crystal, symmetry, method, shear modulus μ [GPa], E-modulus [GPa]
Al4RhSrSi2, P4/mmm, r²SCAN, 59, 148